Calculated properties

Compound & Symmetry & System & Theory & Calculated band gap [eV] \\
\hline
BAl3As4 & Amm2, No. 38 & ordered Pm structure & GGA-PBEsol & 0.39 \\
Rb2CaHfSe4 & C2/m & - & GGA-PBEsol & 0.89 \\
Li3SbO4 & I4/mmm & - & PBE+rVV10L & 1.91 \\
cubic PbTiO3 & Pm-3m & - & GW (G0W0@LDA) & 2.80 \\